HSE06 with r2SCAN's spin-orbit shift predicts that 1L-Mo₀.₂₅W₀.₇₅S₂/1L-HfSe₂ has a calculated lower sheet's gap of 1.132 eV and a calculated upper sheet's gap of 2.048 eV.
HSE06 with r2SCAN's spin-orbit shift gives 1L-PtS₂/1L-MoS₂ a calculated lower sheet's gap of 2.074 eV and a calculated upper sheet's gap of 2.621 eV.
HSE06 with r2SCAN's spin-orbit shift gives 1L-MoSeS/1L-MoSe₂ a calculated lower sheet's gap of 1.795 eV and a calculated upper sheet's gap of 1.938 eV.
HSE06 with r2SCAN's spin-orbit shift predicts that 1L-WTe₂/1L-WSeS has a calculated lower sheet's gap of 1.904 eV and a calculated upper sheet's gap of 1.139 eV.
HSE06 with r2SCAN's spin-orbit shift gives 1L-HfSe₂/1L-SnS a calculated lower sheet's gap of 2.126 eV and a calculated upper sheet's gap of 1.132 eV.
HSE06 with r2SCAN's spin-orbit shift predicts that phosphorene on BiI3 has a calculated lower sheet's gap of 2.164 eV and a calculated upper sheet's gap of 1.554 eV.
HSE06 with r2SCAN's spin-orbit shift gives 1L-WSSe/1L-MoSe₂ a calculated lower sheet's gap of 1.795 eV and a calculated upper sheet's gap of 1.904 eV.
HSE06 with r2SCAN's spin-orbit shift predicts that 1L-ZrSe₂/1L-Mo₀.₇₅W₀.₂₅Te₂ (remark: unreliable, as it has next to no gap) has a calculated lower sheet's gap of 1.328 eV and a calculated upper sheet's gap of 1.075 eV.
HSE06 with r2SCAN's spin-orbit shift predicts that 1L-PtTeS/1L-Mo₀.₇₅W₀.₂₅S₂ has a calculated lower sheet's gap of 2.064 eV and a calculated upper sheet's gap of 1.230 eV.
HSE06 with r2SCAN's spin-orbit shift gives 1L-WSe₂/1L-SbI₃ a calculated lower sheet's gap of 2.416 eV and a calculated upper sheet's gap of 1.720 eV.
HSE06 with r2SCAN's spin-orbit shift predicts that MoSeTe on MoSi2N4 has a calculated lower sheet's gap of 2.396 eV and a calculated upper sheet's gap of 1.592 eV.
HSE06 with r2SCAN's spin-orbit shift gives 1L-In2Se3-tet/1L-MoSi₂N₄ a calculated lower sheet's gap of 2.396 eV and a calculated upper sheet's gap of 1.504 eV.
HSE06 with r2SCAN's spin-orbit shift gives In2Se3-oct on SbI3 a calculated lower sheet's gap of 2.416 eV and a calculated upper sheet's gap of 1.504 eV.
HSE06 with r2SCAN's spin-orbit shift gives 1L-MoSTe/1L-MoS₂ a calculated lower sheet's gap of 2.074 eV and a calculated upper sheet's gap of 1.490 eV.
HSE06 with r2SCAN's spin-orbit shift predicts that 1L-HfSeS/1L-HfS₂ has a calculated lower sheet's gap of 2.007 eV and a calculated upper sheet's gap of 1.411 eV.
HSE06 with r2SCAN's spin-orbit shift predicts that WTe2 on MoTeS (remark: unreliable, as it has next to no gap) has a calculated lower sheet's gap of 1.490 eV and a calculated upper sheet's gap of 1.139 eV.
HSE06 with r2SCAN's spin-orbit shift predicts that 1L-GaSe/1L-TeO₂ has a calculated lower sheet's gap of 3.665 eV and a calculated upper sheet's gap of 2.983 eV.
HSE06 with r2SCAN's spin-orbit shift gives 1L-GaGeTe/1L-GaS a calculated lower sheet's gap of 3.297 eV and a calculated upper sheet's gap of 1.585 eV.
HSE06 with r2SCAN's spin-orbit shift predicts that 1L-Mo₀.₅W₀.₅S₂/1L-PtTe₂ has a calculated lower sheet's gap of 0.646 eV and a calculated upper sheet's gap of 2.051 eV.
HSE06 with r2SCAN's spin-orbit shift gives 1L-MoSi₂N₄/1L-PtTeS a calculated lower sheet's gap of 1.230 eV and a calculated upper sheet's gap of 2.396 eV.
HSE06 with r2SCAN's spin-orbit shift gives 1L-WTeS/1L-HgI₂ a calculated lower sheet's gap of 2.560 eV and a calculated upper sheet's gap of 1.649 eV.
HSE06 with r2SCAN's spin-orbit shift gives 1L-MoTe₂/1L-GaS a calculated lower sheet's gap of 3.297 eV and a calculated upper sheet's gap of 1.367 eV.
HSE06 with r2SCAN's spin-orbit shift gives SnS2 on BiI3 a calculated lower sheet's gap of 2.164 eV and a calculated upper sheet's gap of 2.457 eV.
HSE06 with r2SCAN's spin-orbit shift predicts that 1L-WSTe/1L-WS₂ has a calculated lower sheet's gap of 2.044 eV and a calculated upper sheet's gap of 1.649 eV.